When a (0001) slab of Pt₃SrBa₃ (space group #148) (12.0 Å film) is calculated with DFT-HSE06, the work function is 1.96 eV.

We ran DFT-r2SCAN on HfCu₂Rb₂Te₄ (space group #12) and found that its density of states within about 0.4 eV of the Fermi level is 0.113 states/eV per atom.

We ran MS1 on Be2SnSiSb2As2 (space group P1) and found that its volume is 23.4 Å³/atom.

We ran r2SCAN+rVV10 on Ir₂Cr (space group #63) and found that its theoretical band gap is 0.00 eV.

When a neutral B interstitial in Y8Ru (space group P-62m) (27-atom cell) is calculated with DFT-r2SCAN, the largest shift of a host atom is 0.307 Å.

When Cu-site Pd (Pd(Cu)) in stannite SnHgCu₂S₄ (1 in 10) is calculated with DFT-r2SCAN, the lattice constant a is 5.597 Å, the lattice constant c is 10.97 Å, the mean distance from the doped site to its 4 nearest neighbours is 2.400 Å and the change in volume per atom is 0.673 %.

We ran HLE16 on a (010) slab of ordered LiBr₀.₅I₀.₅ (space group #8) (10.8 Å film) and found that its ionization energy is 7.89 eV.

When Te-site Br (Br(Te)) (next to 6 Pb) in SnPb₂STe₂ (space group #156) (1 in 8) is calculated with DFT-r2SCAN, the lattice constant a is 4.493 Å and the mean distance from the doped site to its 6 nearest neighbours is 3.314 Å.

When TeSe₂ (space group #5) is calculated with HSE06+D3, the lattice constant a is 8.019 Å, the lattice constant b is 4.377 Å, the lattice constant c is 5.208 Å, the density is 5.189 g/cm³, the mean distance to the nearest neighbour is 2.441 Å and the β of the conventional cell is 91.43 °.

We ran DFT-r2SCAN on CaMgSn2P4O16 (space group C2/m) and found that its mean electron effective mass is 0.60 m_e.

We ran rVV10 on a neutral Sb vacancy in Al7P4Sb3 (space group R3) (42-atom cell) and found that its net spin moment of the cell is 0.999 μB and its largest spin moment on one atom is 0.066 μB.

When a (010) slab of HgCsBrI₂ (space group #11) (6.7 Å film) is calculated with DFT (LDA), the theoretical band gap is 2.49 eV.

When ordered Sn₀.₄Ge₀.₆Te (space group #160) is calculated with rVV10, the formation energy is -0.19 eV/atom.

We ran DFT-r2SCAN on the neutral O vacancy (V(O)) (next to 1 Ir and 5 Li) in IrLi₃O₄ (space group #2) (32-atom cell) and found that its mean outward shift of the defect site's first shell of neighbours is 0.205 Å and its largest shift of a host atom is 0.289 Å.

We ran DFT-r2SCAN on SnV₅ (space group #65) and found that its volume is 14.5 Å³/atom.

When the (100) surface of SrCuIn3 (space group I4mm) (9.0 Å film) is calculated with DFT-r2SCAN, the work function is 3.63 eV.

We ran DFT-PBEsol on CoTi₄Zr (space group #123) (remark: without LO-TO splitting) and found that its highest zone-center phonon frequency is 304 cm-1.

We ran HSE12s on Cr-site Mn (Mn(Cr)) in Cr₃Zr₂Si (space group #194) (1 in 18) and found that its density of states within about 0.4 eV of the Fermi level is 0.658 states/eV per atom.

We ran DFT-HSE06 on neutral antisite Nb on the Rh sublattice (Nb(Rh)) in Co₂RhNb₂ (space group #127) (30-atom cell, from the pure elements) (remark: doubtful: it includes the strain energy of another functional's geometry) and found that its formation energy is 1.44 eV.

When Se-site P (P(Se)) (site 3 of 8) in PtSnZr₂Se₈ (space group #156) (1 in 32) is calculated with PET-OMAD-S+D3(BJ) (machine-learned potential), the substitution energy is 1.61 eV.

We ran MS-B86bl on the neutral Sc vacancy (V(Sc)) (next to 6 Al, 2 Ir and 6 Sc) in Al₃IrSc₄ (space group #47) (32-atom cell, from the pure elements) (remark: doubtful: it includes the strain energy of another functional's geometry) and found that its formation energy is 1.57 eV.

We ran DFT-r2SCAN on a neutral Ni-on-Ge antisite in FeNi6Ge (space group P4/mmm) (32-atom cell) and found that its density of states within about 0.4 eV of the Fermi level is 0.679 states/eV per atom, its spin polarisation near the Fermi level is -52.96 %, its net spin moment of the cell is 26.74 μB and its largest spin moment on one atom is 3.228 μB.

When Ti-site Sn (Sn(Ti)) in 1T-titanium disulphide (space group #164) (1 in 9) is calculated with r2SCAN+rVV10, the substitution energy is 3.69 eV.

We ran MACE-MPA-0 (machine-learned potential) on Zn substituting for Ni in Ni3N (space group P6322) (1 in 18) and found that its substitution energy is 0.14 eV.

When the neutral Ti vacancy (V(Ti)) (site 5 of 5) in Cu₈WTi₇ (space group #38) (32-atom cell) is calculated with r2SCAN+SOC, the density of states within about 0.4 eV of the Fermi level is 0.590 states/eV per atom.

We ran DFT-r2SCAN on AuPd₂Sc₃Mg₃ (space group #189) and found that its volume is 19.5 Å³/atom.

We ran rMS-RPBEl on an isolated sheet of CoTeS (space group #156) (1 layer) (remark: doubtful: it includes the strain energy of another functional's geometry) and found that its formation energy is -0.22 eV/atom.

When the (100) surface of Ca2CuO2Cl2 (space group I4/mmm) (5.7 Å film) is calculated with DFT-PBEsol, the work function is 4.72 eV.

When the neutral Cd vacancy (V(Cd)) (site 2 of 2) in Zn₄Cd₂S₃Se₃ (space group #6) (24-atom cell, from the pure elements) is calculated with PBEsol+D3(BJ) (remark: doubtful: it includes the strain energy of another functional's geometry), the formation energy is 3.50 eV.

We ran DFT (LDA) on a (010) slab of Ga₂MgGeO₆ (space group #15) (10.4 Å film) (remark: doubtful: it includes the strain energy of another functional's geometry) and found that its surface energy is 1.37 J/m2.

When the neutral O self-interstitial (Oᵢ) in Y₃O (space group #182) (24-atom cell) is calculated with DFT-PBEsol, the density of states within about 0.4 eV of the Fermi level is 1.048 states/eV per atom.

We ran DFT-PBEsol on Al₃Co₃Si (space group #166) and found that its density of states within about 0.4 eV of the Fermi level is 0.562 states/eV per atom, its spin polarisation near the Fermi level is -0.43 % and its largest spin moment on one atom is 0.292 μB.